crystal, space group, case, method, remark, total spin moment m_s of the cell [μ_B], largest on-site spin moment [μ_B]
Pb2SeTe, R3m, "Sb substituting for Se, 1 in 7", LDA, doubtful, 0.000, 0.000
FeSi-type CoSi, -, "manganese at the silicon position, 1/16 substitution", vdW-DF-cx, "doubtful: the moment doesn't fit the electron count, so bands are partly filled on this k-mesh", 3.386, 3.091